Simulation summary

r2SCAN+rVV10 predicts that the reaction Si3H8(g) → SiH(SiH3)2* + H* (dissociative adsorption) at the two atoms of one dimer (bare Si and bare Si) on Si(001)-(2×1):H surface, apart from the reacting sites (A = 2.36 nm² per surface cell) has a zero-point correction to E_a from the adsorbed state of -0.04 eV, a ZPE contribution to the saddle-point energy relative to the separated reactants of -0.01 eV, a ZPE shift of the initial-state adsorption energy (before reaction) of 0.03 eV and a change in zero-point energy from the separated reactants to the product of 0.05 eV.